When rhombohedral Sr3ScRhO6 [R-3c] is calculated with Boltzmann equation in r2SCAN, the fraction of the phonon thermal conductivity carried by interband tunneling at 300 K (r2SCAN BTE) is 7.33 %, the κ_ph anisotropy ratio (max/min, 300 K, r2SCAN-BTE) is 1.88, the minimum over directions of the lattice thermal conductivity κ_l at 300 K from r2SCAN Boltzmann transport is 5.32 W/(m·K), the average phonon broadening relative to mode frequency at 300 K from the BTE with the r2SCAN functional is 1.43 %, the r2SCAN BTE lattice thermal conductivity at 300 K, averaged over x, y and z is 6.88 W/(m·K) and the r²SCAN κ_l,avg at T = 300 K and grain size d = 20 nm is 3.5 W/(m·K).

When Al11O15N [P1] is calculated with Boltzmann equation in r2SCAN, the fraction of the phonon thermal conductivity carried by interband tunneling at 300 K (r2SCAN BTE) is 2.64 %, the κ_ph anisotropy ratio (max/min, 300 K, r2SCAN-BTE) is 1.16, the minimum over directions of the lattice thermal conductivity κ_l at 300 K from r2SCAN Boltzmann transport is 26.05 W/(m·K), the average phonon broadening relative to mode frequency at 300 K from the BTE with the r2SCAN functional is 0.72 %, the r2SCAN BTE lattice thermal conductivity at 300 K, averaged over x, y and z is 28.48 W/(m·K) and the r²SCAN κ_l,avg at T = 300 K and grain size d = 20 nm is 6.8 W/(m·K).

When tetragonal Sc2IrO6 [P4_2/mnm] is calculated with Boltzmann equation in r2SCAN, the fraction of the phonon thermal conductivity carried by interband tunneling at 300 K (r2SCAN BTE) is 2.52 % and the average phonon broadening relative to mode frequency at 300 K from the BTE with the r2SCAN functional is 1.64 %.

When trigonal BaCd2Sb2 [P-3m1] is calculated with Boltzmann equation in r2SCAN, the fraction of the phonon thermal conductivity carried by interband tunneling at 300 K (r2SCAN BTE) is 3.02 %, the κ_ph anisotropy ratio (max/min, 300 K, r2SCAN-BTE) is 1.74, the minimum over directions of the lattice thermal conductivity κ_l at 300 K from r2SCAN Boltzmann transport is 1.70 W/(m·K), the average phonon broadening relative to mode frequency at 300 K from the BTE with the r2SCAN functional is 2.89 % and the orientationally averaged κ_lat at 300 K from r2SCAN is 2.54 W/(m·K).

We ran Boltzmann equation in r2SCAN on β-HfMo2O8 [C2/c] and found that its fraction of the phonon thermal conductivity carried by interband tunneling at 300 K (r2SCAN BTE) is 16.62 %, its κ_ph anisotropy ratio (max/min, 300 K, r2SCAN-BTE) is 1.54, its minimum over directions of the lattice thermal conductivity κ_l at 300 K from r2SCAN Boltzmann transport is 1.95 W/(m·K), its average phonon broadening relative to mode frequency at 300 K from the BTE with the r2SCAN functional is 2.56 % and its r2SCAN BTE lattice thermal conductivity at 300 K, averaged over x, y and z is 2.44 W/(m·K).

When LaSn6Ru3IrTe6 [R-3] is calculated with Boltzmann equation in r2SCAN, the fraction of the phonon thermal conductivity carried by interband tunneling at 300 K (r2SCAN BTE) is 28.00 %, the κ_ph anisotropy ratio (max/min, 300 K, r2SCAN-BTE) is 1.09, the minimum over directions of the lattice thermal conductivity κ_l at 300 K from r2SCAN Boltzmann transport is 0.82 W/(m·K), the average phonon broadening relative to mode frequency at 300 K from the BTE with the r2SCAN functional is 3.30 % and the orientationally averaged κ_lat at 300 K from r2SCAN is 0.84 W/(m·K).

We ran Boltzmann equation in r2SCAN on triclinic Tl2MgNiAl10F36 [P-1] and found that its fraction of the phonon thermal conductivity carried by interband tunneling at 300 K (r2SCAN BTE) is 39.97 % and its mean fractional phonon linewidth ⟨Γ/ω⟩ at T = 300 K from r²SCAN is 2.2 %.

When rhombohedral CsKSb [R-3m] is calculated with Boltzmann equation in r2SCAN+rVV10, the fraction of the phonon thermal conductivity carried by interband tunneling at 300 K (r2SCAN BTE) is 19.26 %, the κ_ph anisotropy ratio (max/min, 300 K, r2SCAN-BTE) is 1.27, the minimum over directions of the lattice thermal conductivity κ_l at 300 K from r2SCAN Boltzmann transport is 0.43 W/(m·K), the average phonon broadening relative to mode frequency at 300 K from the BTE with the r2SCAN functional is 7.19 % and the mean phonon thermal conductivity κ_ph at 300 K calculated using r2SCAN with van der Waals corrections is 0.50 W/(m·K).

When alpha-PbO2-type MgH2 is calculated with Boltzmann equation in r2SCAN, the fraction of the phonon thermal conductivity carried by interband tunneling at 300 K (r2SCAN BTE) is 1.01 %, the κ_ph anisotropy ratio (max/min, 300 K, r2SCAN-BTE) is 1.31, the minimum over directions of the lattice thermal conductivity κ_l at 300 K from r2SCAN Boltzmann transport is 17.85 W/(m·K), the average phonon broadening relative to mode frequency at 300 K from the BTE with the r2SCAN functional is 0.97 % and the orientationally averaged κ_lat at 300 K from r2SCAN is 20.4 W/(m·K).

We ran Boltzmann equation in r2SCAN+rVV10 on rhombohedral MgSi2P2Cl2 [R3m] and found that its fraction of the phonon thermal conductivity carried by interband tunneling at 300 K (r2SCAN BTE) is 1.00 %, its κ_L,max/κ_L,min (r2SCAN+vdW, 300 K) is 46.0, its minimum over directions of the lattice thermal conductivity κ_l at 300 K from r2SCAN Boltzmann transport is 1.00 W/(m·K), its mean phonon Γ/ω (r2SCAN+vdW, 300 K) is 1.1 % and its r2SCAN BTE lattice thermal conductivity at 300 K, averaged over x, y and z is 30.91 W/(m·K).

When monoclinic Ge7Se [C2/m] is calculated with Boltzmann equation in r2SCAN+rVV10, the fraction of the phonon thermal conductivity carried by interband tunneling at 300 K (r2SCAN BTE) is 3.19 % and the mean fractional phonon linewidth ⟨Γ/ω⟩ at T = 300 K from r²SCAN is 0.9 %.

When orthorhombic RaSrCu4O8 [Pmmm] is calculated with Boltzmann equation in r2SCAN, the fraction of the phonon thermal conductivity carried by interband tunneling at 300 K (r2SCAN BTE) is 3.59 %, the lattice thermal conductivity anisotropy κ_max/κ_min at 300 K (r2SCAN) is 9.6, the smallest principal value of the lattice thermal conductivity tensor at 300 K calculated with the r²SCAN functional is 2.23 W/(m·K), the mean fractional phonon linewidth ⟨Γ/ω⟩ at T = 300 K from r²SCAN is 1.8 % and the r2SCAN BTE lattice thermal conductivity at 300 K, averaged over x, y and z is 8.86 W/(m·K).